Computed values

Q: What does PBEsol ΔSCF on r2SCAN+rVV10 geometries give for a Hf atom (in Cl2Hf; bonded to 2 Cl, and to 4 O of the surface) of the adsorbed product of the step O-H* + O-HfCl3* → (O)2HfCl2* + HCl (earlier: HfCl4 binds at O-H and loses Cl as HCl) on amorphous HfO2 with 6.7 OH per nm² (coverage 0.84 per nm²) (remark: its lab check passed, but had no case like this; one small patch, and a learned potential made the glass; the product may have lower forms; less sure for a transition metal in a compound)?
A: The Hf 4f7/2 core-level shift with respect to the substrate line is 0.45 eV.